## monoclinic HfO2, Hf-site Ta, charge 0, spin 1/2, about C1 symmetry
r2SCAN on HSE06 geometries results
combined contribution of all hafnium atoms to the net spin magnetisation: 0.10 electrons
combined contribution of all oxygen atoms to the net spin magnetisation: 0.25 electrons
combined contribution of all tantalum atoms to the net spin magnetisation: 0.65 electrons

## HfSiO4 in I41/amd, Si-site P, charge 0, spin 1/2, about C2 symmetry
PBEsol on HSE06 geometries results
remark: this charge is never the stable one
combined contribution of all hafnium atoms to the net spin magnetisation: 0.07 electrons
combined contribution of all oxygen atoms to the net spin magnetisation: 0.48 electrons
combined contribution of all phosphorus atoms to the net spin magnetisation: 0.44 electrons
combined contribution of all silicon atoms to the net spin magnetisation: 0.01 electrons

## ordered Hf0.5Zr0.5O2 in Pc, Zr vacancy defect, polar orthorhombic phase, Hf and Zr in alternate (001) planes, charge -1, spin 1/2, about C1 symmetry
HSE06 results
remark: the state is in doubt
combined contribution of all hafnium atoms to the net spin magnetisation: 0.00 electrons
combined contribution of all oxygen atoms to the net spin magnetisation: 0.99 electrons
combined contribution of all zirconium atoms to the net spin magnetisation: 0.01 electrons